h-ScN (space group P63/mmc) / HSE06 / computed direct band gap: 2.312 eV; vs measured: ScN (rock-salt, Fm-3m): smallest direct gap = 2.1 eV